Formula & Case & Theory & Remark & Longest Al-C bond length within the adsorbate [Å] & Longest C-C bond length within the adsorbate [Å] \\
\hline
Al(C2H5)3 on Al/Ni-terminated NiAl(110) at an EtCp precoverage of 3.0 per nm² & slab cell with a surface area of 1.64 nm² & rev-vdW-DF2 & it may split as it lands & 2.01 & 1.54 \\